First-principles data

Compound, Case, Method, Remark, Initial-state O 1s core-level binding energy shift relative to the O average in the defect-free film [eV], "O 1s BE shift (initial state only, same atom, defective minus pristine) [eV]"
amorphous Ga-Zn oxide (Ga:Zn = 2:1), "O atom (bonded to 3 Ga; 2.77 Å from the defect) at an O vacancy holding one H (charge +1; as H on metal; the missing O was bonded to 2 Ga and 1 Zn; nearest metals Ga at 1.6 Å, Zn at 2.4 Å, Ga at 2.4 Å, Ga at 3.1 Å and Ga at 3.1 Å)", r2SCAN, "not checked against measurements; a learned potential made the glass; without the cell's charged background, about 0.2 eV higher per unit of positive charge; with the core hole its sign may differ", 0.89, 0.19
amorphous In-Ga-Zn oxide (In:Ga:Zn = 5:1:3), "O atom (bonded to 4 In; 3.31 Å from the defect) at an O vacancy with one H 3.8 Å away (charge -1; as H on metal; the missing O was bonded to 1 Ga and 2 Zn; the metals nearest to the vacant site are In at 1.6 Å, In at 1.8 Å, Zn at 1.9 Å, Zn at 3.5 Å and In at 3.6 Å)", r2SCAN, "not checked against measurements; a learned potential made the glass; it may ionize in a larger cell; metals trap two of the electrons, and in HSE06 such forms are almost never as stable as charge +1; without the cell's charged background, about 0.2 eV higher per unit of positive charge; with the core hole its sign may differ", -0.17, -0.07
"amorphous multicomponent oxide with In, Ga and Zn cations in a mole ratio of 5:1:6", "O atom (bonded to 4 Zn; 3.46 Å from the defect) at an O vacancy (charge 0; the missing O was bonded to 1 In and 2 Zn; nearest metals In at 1.3 Å, Zn at 1.7 Å, Zn at 2.7 Å, Zn at 2.8 Å and Zn at 3.2 Å)", r2SCAN, not checked against measurements; a learned potential made the glass; includes a lasting rearrangement of the glass; with the core hole its sign may differ, -0.09, -0.16
amorphous In-Zn oxide (In:Zn = 5:1), "O atom (of a hydroxyl; neighbours In at 2.22 Å (which has 6 O), In at 2.29 Å (5 O), In at 2.40 Å (6 O); H at 0.972 Å; 0.97 Å from the defect) at interstitial H (charge -1; as a hydroxyl; nearest metals Zn at 2.6 Å, In at 2.6 Å, In at 2.7 Å, In at 2.8 Å and In at 2.8 Å)", r2SCAN, "not checked against measurements; a learned potential made the glass; it may ionize in a larger cell; metals trap two of the electrons, and in HSE06 such forms are almost never as stable as charge +1; includes a lasting rearrangement of the glass; without the cell's charged background, about 0.2 eV higher per unit of positive charge; with the core hole its sign may differ", 0.81, 0.80
a-In-Ga-O (cation ratio In:Ga = 1:2), "O atom (bonded to 1 In and 2 Ga; 2.85 Å from the defect) at interstitial H (charge +1; as a hydroxyl; nearest metals Ga at 2.5 Å, Ga at 2.6 Å, Ga at 2.8 Å, Ga at 2.9 Å and In at 3.1 Å)", r2SCAN, "not checked against measurements; a learned potential made the glass; includes a lasting rearrangement of the glass; without the cell's charged background, about 0.2 eV higher per unit of positive charge; with the core hole its sign may differ", -0.58, 0.28
"amorphous multicomponent oxide with In, Ga and Zn cations in a mole ratio of 3:1:1", "O atom (bonded to 4 In; 3.09 Å from the defect) at an O vacancy holding two H (charge 0; as two H on metals; the missing O was bonded to 2 In and 1 Ga; nearest metals In at 1.8 Å, Ga at 2.0 Å, In at 2.9 Å, Zn at 3.1 Å and In at 3.3 Å)", r2SCAN, not checked against measurements; a learned potential made the glass; includes a lasting rearrangement of the glass; with the core hole its sign may differ, 1.07, 0.37
a-Ga-Zn-O (cation ratio Ga:Zn = 1:5), "O atom (bonded to 4 Zn; 3.66 Å from the defect) at an O vacancy with one H 2.3 Å away (charge -1; as H on metal; the missing O was bonded to 1 Ga and 3 Zn; the metals nearest to the vacant site are Zn at 1.3 Å, Ga at 1.5 Å, Zn at 2.0 Å, Zn at 2.4 Å and Zn at 3.5 Å)", r2SCAN, "not checked against measurements; a learned potential made the glass; metals trap two of the electrons, and in HSE06 such forms are almost never as stable as charge +1; without the cell's charged background, about 0.2 eV higher per unit of positive charge; with the core hole its sign may differ", -0.03, 0.13
a-In-Zn-O (cation ratio In:Zn = 1:5), "O atom (bonded to 4 Zn; 3.23 Å from the defect) at interstitial H (charge -1; as H on metal; nearest metals Zn at 1.6 Å, Zn at 1.7 Å, Zn at 2.9 Å, Zn at 3.2 Å and Zn at 3.2 Å)", r2SCAN, "not checked against measurements; a learned potential made the glass; usually not the lowest form at this charge; includes a lasting rearrangement of the glass; without the cell's charged background, about 0.2 eV higher per unit of positive charge; with the core hole its sign may differ", -0.46, 0.16